Simulation summary

Crystal	System	Method	Remark	Result
hydroxylated monoclinic HfO2(001), with 7.6 bridging OH per nm²	reaction O-H* + MoO2Cl2 → O-MoO2Cl* + HCl (first ligand exchange), 1.06 nm² cell	transition-state theory on HSE06-D3(BJ)//r2SCAN+rVV10	r2SCAN+rVV10 missed its lab check on barriers; a lower path may exist	lg(k/s⁻¹), adsorbed state → TS, at 100 °C -10.0; lg(k/s⁻¹), adsorbed state → TS, at 200 °C -4.9; lg(k/s⁻¹), adsorbed state → TS, at 300 °C -1.6; lg(k/s⁻¹), adsorbed state → TS, at 400 °C 0.7
ordinary Zn–O bond in the vicinity of the interface of amorphous SiO₂ on amorphous InGaZnO₄	0.6 Å into the amorphous SiO2 from interface 1, total charge 0, reaction: Zn-O + H2O → Zn-OH + H-O	r2SCAN + harmonic transition-state theory	one path at one site in one model; the bonds that change differ from those named; only H's modes are counted, with one too many at the saddle; no tunnelling; not checked against measurements	KIE (kH/kD) of the forward reaction at 125 °C 1.9; KIE (kH/kD) of the forward reaction at 400 °C 1.5; hydrogen-to-deuterium isotope effect on the backward reaction rate at 125 °C 1.8; hydrogen-to-deuterium isotope effect on the backward reaction rate at 400 °C 1.4
Si3Ge (P-4m2) with As on 3.12% of the Ge sites (3.8×10²⁰ cm⁻³)	ordered alloy, periodic array of neutral dopants, at the undoped r2SCAN lattice, no spin-orbit coupling	HSE06 on r2SCAN geometries	this method missed its lab check	rigid-band optical mass m*_opt along c of the undoped crystal at matched electron density 0.350 m_0; rigid-band optical mass m*_opt perpendicular to c of the undoped crystal at matched electron density 0.470 m_0
HCl* + O* → OH* + Cl* on IrAl (110), mixed Al–Ir terminated surface	-	optB88-vdW//rev-vdW-DF2	not checked against measurements	reaction energy at infinite separation of the adsorbed species -0.88 eV
gas-phase reaction GaMe2(dmp) → GaMe2 + dmp	dmp: 3-dimethylaminopropyl	PBE0-D3(BJ)	not checked against measurements	reaction enthalpy for bond cleavage at 298 K 360.6 kJ mol⁻¹; entropy change of the reaction at 298 K and 1 bar 225 J/(mol K)
TiCp(NH)Cl2 adsorbed on N/Ti-terminated TiN(100)	-	optB88-vdW//rev-vdW-DF2	the same calculation in rev-vdW-DF2 missed its lab check; some starts fell apart, so it may be short-lived	formation energy w.r.t. Ti(s) + CH₄(g) + HCl(g) + NH₃(g) + H₂(g) -0.51 eV
AlF3 adsorbed on Al-terminated Al3Ta(110)	-	rev-vdW-DF2	-	shortest Al-Ta distance (adsorbate Al, surface Ta) 2.75 angstrom; minimum Al(ads)-Al(surf) bond distance 2.82 angstrom; shortest F-Al distance (adsorbate F, surface Al) 1.91 angstrom; longest Al-F bond length in the adsorbate 1.83 angstrom
polar orthorhombic (Pca21) ZrO2 with Ti on 3.12% of the cation sites	stress-free, one quasi-random Zr31TiO64 cell, single domain, axis 1 the long one and 3 along the polarization as counted from fluorite	DFT-PBEsol	not checked against measurements	d33 piezoelectric coefficient -2.7 pm/V; d31 piezoelectric coefficient -3.9 pm/V; d32 piezoelectric coefficient -3.3 pm/V; d15 piezoelectric coefficient -4.7 pm/V; d24 piezoelectric coefficient 9.5 pm/V; d33,f (clamped film, along c) -4.88 pm/V
interstitial molecular O₂ in amorphous InGaZnO₄ quenched at 3 K/ps	at a site beside a void where it rests at charge 0 as a triplet O2 molecule, with O bonded to no metal, and O bonded to no metal	DFT (r2SCAN)	a learned potential made the glass; not checked against measurements, and a related check on crystals missed; one site in one model	(0/2-) level's depth below the conduction band minimum 0.40 eV; (0/-) level's depth below the conduction band minimum 0.27 eV; (-/2-) level's depth below the conduction band minimum 0.52 eV
the gas-phase protolysis MoOCl4 + CH3CH(CH3)OH → MoO(CH3CH(CH3)O)Cl3 + HCl	-	PBE0-D3(BJ)//ωB97X-D3(BJ)	the same calculation in ωB97M-V missed its lab check on transition metals' reaction enthalpies	reaction enthalpy ΔHr (298 K) -38.6 kJ mol⁻¹
the gas-phase dissociative ionization e⁻ + Si(NMe2)2(OMe) → Si(NMe2)(OMe)⁺ + NMe2 + 2 e⁻	-	ωB97M-V//ωB97X-D3(BJ)	not checked against measurements	minimum energy thermochemically required for the reaction at 0 K 9.84 eV
gas-phase ligand exchange CuCl + Al(N(CH3)2)3 → Cu(N(CH3)2) + Al(N(CH3)2)2Cl	-	ωB97X-D3(BJ)	-	Cu–N internuclear separation for the new bond in the first-listed product 1.83 angstrom; Mayer bond order (MBO) of the newly formed Cu–N bond in the first product 0.94; Hirshfeld charge of Cu in the first product 0.36 e; length of the newly formed Al–Cl bond in the second product 2.10 angstrom; Mayer bond order (MBO) of the newly formed Al–Cl bond in the second product 1.13; Hirshfeld charge of the aluminum atom in the second product 0.57 e
gas-phase reaction W(vtms)(CO)5 → W(CO)5 + SiMe3(vinyl)	vtms: vinyltrimethylsilane	CCSD(T)//PBE0-D3(BJ)	-	reaction enthalpy for bond cleavage at 298 K 150.1 kJ mol⁻¹
the reaction HN(CH3)2* → CH3NHCH2* + H* on Si-terminated MnP-type RhSi(011) (axes b < a < c)	-	optB88-vdW//rev-vdW-DF2	not checked against measurements	reaction energy at infinite separation of the adsorbed species 0.54 eV
gas-phase reaction CHICO → CHCO + I	-	ωB97M-V//PBE0-D3(BJ)	-	heat of reaction, ΔH, at 298 K 220.0 kJ mol⁻¹
amorphous WO₃ surface bearing 4.1 OH groups per square nanometer, a model of the native oxide on W metal	reaction O-H* + Ru(tmm)(CO)3 → O-Ru(CO)3(tmm·H)* (Ru(tmm)(CO)3 = tricarbonyl(trimethylenemethane)ruthenium) at a full inhibitor layer of butylphosphonic acid (bound by BuPO3H2 + OH* → PC4H10O3* + H2O; 1.4 per nm²), 1.46 nm² cell	HSE06-D3(BJ)//r2SCAN+rVV10	not checked against measurements; one patch of a glass that a learned potential made	transition-state energy referenced to the reactants at infinite separation -0.10 eV; activation barrier from the adsorbed state 0.73 eV; inhibitor-induced shift in transition-state energy (inhibited minus uninhibited surface, each at its best site) -0.28 eV; adsorbed-product state energy with respect to the isolated reactants -1.06 eV